Simulation summary

Calculations on hexagonal ytterbium oxide with r²SCAN+D4 yield a calculated direct gap Eg^dir of 0.75 eV. In the lab, Yb2O3 (Ia-3) shows a band gap of 5.22 eV. Calculations on Mg2In2Te5 (magnesium indium telluride) (C2) with PBE yield a calculated direct gap Eg^dir of 1.15 eV.